Simulation summary

Within DD-PBE0 + transition-state theory with r²SCAN prefactors, interstitial H in amorphous In-Si oxide (In:Si = 14:1) (152-atom sample no. 6) (remark: a learned potential made the glass; the activation energy is too high, to judge by measurements on In-Ga-Zn oxides) is found to have an activation energy of the defect's diffusivity (charge +1, 100 to 400 °C) of 1.30 eV and a log10 of the diffusivity's Arrhenius prefactor in cm²/s (charge +1, 100 to 400 °C) of -1.3.

Within DFT-HSE06, Ir on Ti's site in rutile TiO2 (P42/mnm) (charge +1, spin 1, about D2h symmetry, nucleus: Ir with 6 O at 1.91 to 1.97 Å, part of the defect and with the most spin) (remark: transition-metal guests' couplings missed their lab check; the orbital term is left out, and may be large; the isotropic part lacks core polarization; in a test radical the isotropic part was over 25% off the all-electron value) is found to have an axial ¹⁹³Ir hyperfine coupling b (A∥ = a + 2b) of 10.5 MHz.